* GaN (space group P6$_3$mc), interstitial H at the threading mixed (a+c) dislocation, b = 1/3⟨11-23⟩, line direction [0001], slip plane (1-100), lowest-energy core found, one defect every 10.4 Å along the line: HSE06 on r2SCAN geometries (remark: the same calculation in r2SCAN missed its lab check in Si; may not be converged with the cell's size) binding energy to the dislocation (positive if they attract, charge +1) 2.39 eV, binding energy to the dislocation (positive if they attract, charge -1) 3.64 eV
* bixbyite In$_2$O$_3$ (space group Ia-3), nearest-neighbor $\mathrm{H_{i}}$–$\mathrm{N_{O}}$ pair, charge +1, spin 1/2, about C1 symmetry, nucleus: In with 5 O at 2.14 to 2.32 Å and 1 N at 2.15 Å, 2.15 Å from the atom with the most spin: DD-PBE0 on HSE06 geometries (remark: this charge is never the stable one) net spin on the atom (in its Voronoi cell) -0.005 electrons
* cluster of 3 Ni atoms on Al(111), lowest-energy isomer identified, without surface reaction: RPBE (remark: the same calculation in r2SCAN+rVV10 missed its lab check; rests on an intact structure that is metastable against reacting with the surface) binding energy per atom against isolated adatoms (positive if bound) 0.28 eV, energy to detach one atom as an isolated adatom 0.52 eV, energy per atom relative to the bulk metal 0.20 eV, binding energy per atom against free atoms (positive if bound) 3.93 eV
* sigma-5 (310)[001] symmetric tilt grain boundary in fcc Ag with Te impurity, substitutional at an Ag site 2.4 Å from the GB plane, one solute per 1.07 nm²: DFT-r2SCAN (remark: this method missed its lab check) segregation energy from a substitutional site in bulk Ag (negative if bound) -0.27 eV
* WC (space group P-6m2), Ru migration by the vacancy mechanism, on C's site, paired with a vacancy of C: DFT-r2SCAN Bader charge of Ru (at the transition state) -0.84 e, magnetic moment of Ru (at the transition state) 0.01 μB, relaxation volume (at the transition state) 15.0 Å³, shortest Ru-C distance (at the transition state) 2.19 Å, shortest Ru-W distance (at the transition state) 2.29 Å
* the gas-phase dissociation HfCp(OMe)2 → HfCp(OMe) + OCH3: PBE0-D3(BJ)//ωB97X-D3(BJ) (remark: not checked against measurements) bond dissociation energy at 0 K 4.92 eV
* CH$_3$CHCH$_2$ adsorbed on Si-terminated t-MoSi$_2$(112): detailed balance with unit sticking on r2SCAN+rVV10//rev-vdW-DF2 (remark: the same calculation in rev-vdW-DF2 missed its lab check on binding energies) log10 of the desorption rate constant in s⁻¹ (200 °C) 3.2, log10 of the desorption rate constant in s⁻¹ (300 °C) 5.7, log10 of the desorption rate constant in s⁻¹ (400 °C) 7.5
* InGaZnO$_4$ in a low-density amorphous state at 5.24 g/cm³, O atom (bonded to 1 In and 2 Ga at 1.83 to 2.12 Å), pristine structure from quench run 5: r2SCAN with semicore states (remark: such values missed their lab check; a learned potential made the glass) quadrupole coupling C_Q of ¹⁷O 5.29 MHz